Simulation summary

Formula; Method; Remark; ΔrE for separately adsorbed species [eV]
Ru(CH3)Cl3(ads) → RuCl3(ads) + CH3(ads) on Ru(0001); r2SCAN+rVV10//rev-vdW-DF2; this method puts whole depositions too far uphill; 0.16
Mo(321) surface reaction Cp → cyclo[CCHCHCHCH] + H (all species adsorbed); r2SCAN+rVV10//rev-vdW-DF2; not checked against measurements; -0.35